Simulation summary

ordered Ba₁.₅Ca₀.₅Zn in No. 123 / r2SCAN meta-GGA / Vzz(Ca) 0.44 ×10²¹ V/m² / asymmetry parameter of the electric field gradient at Ca 0.00 / unsigned quadrupole coupling constant (QCC) of Ca 0.436 MHz / highest Ca NQR frequency 0.093 MHz / Vzz(Zn) 0.53 ×10²¹ V/m² / asymmetry parameter of the electric field gradient at Zn 0.00
Sc3PtN in Pm-3m / r2SCAN meta-GGA / spin contribution to the total magnetic moment with SOC 0.96 μB per formula unit
Au₄HfCa in No. 123 / r2SCAN meta-GGA / bulk modulus 113 GPa
Ag₂BaGeTe₄ in No. 23 / r2SCAN+rVV10 / real part of the dielectric constant at a wavelength of 633 nm 13 / absorptive part ε2 of the complex permittivity for 633 nm light 3.5
Zr₂KTe₆ in No. 38 / r2SCAN+rVV10 / real part of the dielectric constant at a wavelength of 633 nm 6.3 / absorptive part ε2 of the complex permittivity for 633 nm light 5.9
AuPd₂La₂ in No. 127 / r2SCAN meta-GGA / imaginary part of the dielectric constant due to interband transitions at 3 eV 9.3 / imaginary part of the dielectric constant due to interband transitions at 5 eV 8.0
AuV₄C₂S in No. 187 / r2SCAN meta-GGA / modulus of rigidity 93.1 GPa / elastic modulus 242 GPa / lateral contraction ratio ν 0.30 / density ρ 8.03 g/cc / incompressibility K 203 GPa / universal anisotropy 0.18
LiNi2AtO6 in R3 / HSE06 hybrid DFT / largest magnitude of the magnetisation integrated over one Ni-centred atomic sphere 1.70 μ_B
Ba3Tm2O5F2 in I4/mmm / r2SCAN shifted to the HSE06 gap / ordinary refractive index at 589 nm 1.86 / refractive index for 589 nm light polarised parallel to the c-axis 1.84
In₂FeTeO₈ in No. 65 / r2SCAN+U / mean Bader charge on iron atoms 2.01 e / mean Bader charge on indium atoms 2.05 e / mean Bader charge on tellurium atoms 3.45 e / mean Bader charge on oxygen atoms -1.20 e
Na4Sc3VSe8 in R-3m / r2SCAN shifted to the HSE06 gap / ordinary refractive index at 589 nm 2.77 / refractive index for 589 nm light polarised parallel to the c-axis 2.49
PdVTe2 in Pmna / r2SCAN+rVV10 / mean Bader basin volume V_Bader of Pd 18.1 Å3 / mean Bader basin volume V_Bader of V 12.0 Å3 / mean Bader basin volume V_Bader of Te 32.1 Å3
YAg2Ga in P63/mmc / r2SCAN meta-GGA / Ga 4p orbital occupancy per atom 2.7 / centre of gravity of the occupied Ga 4p states with respect to the Fermi energy -2.49 eV
BiZn₂Y₆ in No. 71 / r2SCAN meta-GGA / formation energy per atom -0.37 eV atom⁻¹
C24H8 in Cmc21 / r2SCAN+rVV10 / hole effective mass along c 2.3 m_e / m*h,a 6.7 m_e / mh* along b 6.8 m_e
Cu₄La₅As₄O₄Cl₂ in No. 139 / r2SCAN meta-GGA / mean Bader charge on lanthanum atoms 1.97 e / mean Bader charge on copper atoms 0.14 e / mean Bader charge on arsenic atoms -0.86 e / mean Bader charge on oxygen atoms -1.34 e / mean Bader charge on chlorine atoms -0.79 e